DFT results

- KSb3O4Br2 (space group Amm2): G0W0@r2SCAN (with r2SCAN's spin-orbit coupling added) calculated min. direct gap (G0W0, incl. SOC) 3.59 eV, lowest direct bandgap relative to the fundamental bandgap (one-shot GW with spin-orbit interaction) 0.41 eV